Calculated properties

Within r²SCAN, the B2Fe5Si (211) surface (space group I4/mcm) is found to have an E_surf of 2.46 J/m².

Se2Si (space group Fdd2) (gap: HSE06, wavelength: 589, thickness: 500) was studied in r2SCAN with independent particles and HSE06's gap, at long wavelengths, where its static refractive index in the independent-particle approximation equals 2.42 and its long-wavelength birefringence in the independent-particle approximation equals 0.073.